First-principles data

## Ir$_{2}$Ta, (010)-cut slab, slab thickness of about 12 Å
DFT (PBEsol) results
cell parameter a: 3.854 Å
unit-cell edge length b: 3.910 Å
⟨d$_{NN}$⟩: 2.710 Å
thickness excluding van der Waals radii: 9.813 Å

## Fr2AsCl5 (I4mm), neutral Cl vacancy (site 1 of 2), 32-atom cell
HISS results
computed widest band gap in the vicinity of the Fermi level: 2.945 eV
computed gap between the highest occupied and lowest unoccupied levels: 2.945 eV
total spin moment per cell: 1 Bohr magnetons
highest spin magnetic moment among all atomic sites: 0.515 Bohr magnetons